DFT results

[r2SCAN] amorphous In-Ga oxide (In:Ga = 1:1), O atom (bonded to 1 In and 2 Ga; 3.66 Å from the defect) at interstitial H (charge -1; as a hydroxyl; nearest metals Ga at 2.4 Å, Ga at 2.5 Å, In at 2.7 Å, In at 2.7 Å and Ga at 2.7 Å) (remark: not checked against measurements; a learned potential made the glass; metals trap two of the electrons, and in HSE06 such forms are almost never as stable as charge +1; includes a lasting rearrangement of the glass; without the cell's charged background, about 0.2 eV higher per unit of positive charge; with the core hole its sign may differ): initial-state O 1s binding-energy shift (relative to its element's mean in the defect-free film) = -0.09 eV, initial-state O 1s binding-energy shift (relative to the same atom without the defect) = -0.37 eV